Simulation summary

formula; symmetry; system; theory; remark; result
CaLa2Zn3; P4/mmm, No. 123; -; TASK; -; average DOS within approximately ±0.4 eV of the Fermi level 0.680 states/eV per atom
V2Te3; -; free-standing 2D crystal; DFT (PBEsol); -; average DOS within approximately ±0.4 eV of the Fermi level 0.650 states/eV per atom
CaLa2Cu3; P4/mmm, No. 123; Hf dopant on a La site, 1 out of 8; rev-vdW-DF2; -; average DOS within approximately ±0.4 eV of the Fermi level 0.845 states/eV per atom
Sc3Ru3Ge2Si; P-62m; neutral Si-on-Ru antisite, 27-atom cell; DFT (PBEsol); -; average DOS within approximately ±0.4 eV of the Fermi level 0.395 states/eV per atom
YPt2Zn; P4/mmm; neutral Zn-on-Y antisite, 32-atom cell; hybrid DFT (HSE06); -; average DOS within approximately ±0.4 eV of the Fermi level 0.219 states/eV per atom
Sr2IrGa2; C2/m; neutral Sr vacancy (next to 5 Ga and 3 Ir), 30-atom cell; mBEEF; -; average DOS within approximately ±0.4 eV of the Fermi level 0.652 states/eV per atom
Mg4As3; I-43d; Pb substituting for Mg, 1 in 16; vdW-DF3-opt2; -; average DOS within approximately ±0.4 eV of the Fermi level 0.497 states/eV per atom
V4Co3Ru; Im-3m; -; DFT (PBEsol); -; "average DOS within approximately ±0.4 eV of the Fermi level 1.148 states/eV per atom; spin polarization near the Fermi level 34.00 %; maximum spin magnetic moment on a single atom 1.246 μ_B; ΔH_mix relative to VRu (Pm-3m) and VCo (Pm-3m) -2.318 meV/atom"
TaRhCu2; I-4m2, No. 119; neutral vacancy on the Cu sublattice (site 1 of 2), 36 atoms per supercell; DFT (PBEsol); -; average DOS within approximately ±0.4 eV of the Fermi level 0.517 states/eV per atom
A15 Ta3Au; Pm-3n; Nb substituting for Au, 12.5% Nb; DFT (r2SCAN); -; average DOS within approximately ±0.4 eV of the Fermi level 0.977 states/eV per atom
ScPt2Ga7; Fmmm, No. 69; Si dopant on a Ga site (12-fold site), 1 out of 21; MS-PBEl; -; average DOS within approximately ±0.4 eV of the Fermi level 0.273 states/eV per atom
Hf2TiTaN; P4/mmm; Nb substituting for Hf, 1 in 12; HSEsol; -; average DOS within approximately ±0.4 eV of the Fermi level 0.473 states/eV per atom
Pd14CuBi; Amm2, No. 38; neutral vacancy on the Pd sublattice (site 3 of 7), 32 atoms per supercell; AM05; -; average DOS within approximately ±0.4 eV of the Fermi level 1.343 states/eV per atom
BaO2F; R3m; neutral F vacancy, 32-atom cell; hybrid DFT (HSE06); doubtful: the cells may be in different spin or electronic states, so their differences needn't come from the stated change; average DOS within approximately ±0.4 eV of the Fermi level 0.403 states/eV per atom
V2MoCr; Fm-3m, No. 225; -; BLYP; -; average DOS within approximately ±0.4 eV of the Fermi level 0.944 states/eV per atom
chromium aluminium carbide MAX phase; P6_3/mmc, No. 194; Ir dopant on an Al site, 1 out of 8; HSEsol; -; "average DOS within approximately ±0.4 eV of the Fermi level 0.278 states/eV per atom; spin polarization near the Fermi level -7.15 %; total magnetization of the cell 24.58 μ_B; maximum spin magnetic moment on a single atom 2.149 μ_B"
Ca2PtNi3; R-3m, No. 166; -; HISS; -; average DOS within approximately ±0.4 eV of the Fermi level 0.331 states/eV per atom
Ba2Zn4In3Sn; P-4m2, No. 115; Al dopant on a Zn site (site 2 of 3), 1 out of 16; DFT (r2SCAN); -; average DOS within approximately ±0.4 eV of the Fermi level 0.387 states/eV per atom
2H-tantalum(IV) selenide; -; Zr dopant on a Ta site, 12.5% Zr doping; r²SCAN+D3(BJ); doubtful: the cells may differ in a second way, such as a distortion that only some of them made, so their differences needn't come from the stated change; average DOS within approximately ±0.4 eV of the Fermi level 0.516 states/eV per atom
Sr2CaNi7B2; C2/m, No. 12; -; BEEF-vdW; -; average DOS within approximately ±0.4 eV of the Fermi level 0.388 states/eV per atom
BaCuSn; P6_3/mmc, No. 194; -; DFT (r2SCAN); -; average DOS within approximately ±0.4 eV of the Fermi level 0.684 states/eV per atom
SrMg4Ag2; P4_2/mnm, No. 136; -; SCAN+rVV10; -; average DOS within approximately ±0.4 eV of the Fermi level 0.419 states/eV per atom
Mg3La4Ge; P4/mmm, No. 123; Cd dopant on a Mg site (14-fold site), 1 out of 12; DFT-LDA; -; average DOS within approximately ±0.4 eV of the Fermi level 1.020 states/eV per atom
Ni8AgCu3Sn4; P4/mmm, No. 123; As dopant on a Sn site (next to 4 Ag, 2 Cu and 8 Ni), 1 out of 8; r²SCAN+SOC; -; average DOS within approximately ±0.4 eV of the Fermi level 0.549 states/eV per atom